Simulation summary

r²SCAN run on amorphous In-Ga-Zn-O (In:Ga:Zn = 4:1:1), In atom (bonded to 6 O; 3.83 Å from the defect) at an O vacancy (charge 0; the missing O was bonded to 3 In and 1 Zn; nearest metals In at 1.9 Å, In at 2.0 Å, In at 2.4 Å, Zn at 2.7 Å and Ga at 3.6 Å) (remark: such values missed their lab check, which had only other elements; a learned potential made the glass; it may ionize in a larger cell) finished: nuclear quadrupole interaction constant C_Q(¹¹⁵In) = 182 MHz, asymmetry parameter η of the electric field gradient tensor = 0.45
r²SCAN run on an O vacancy holding one H in amorphous In-Ga oxide (In:Ga = 1:2), charge -1, with H bonded to In at 1.77 Å, In at 2.10 Å, and 2.48 Å from the nearest O (remark: a learned potential made the glass; this method's wavenumbers just missed their lab check) finished: highest harmonic vibrational frequency of H = 1618 cm^-1, Bader net charge on hydrogen = -0.45 e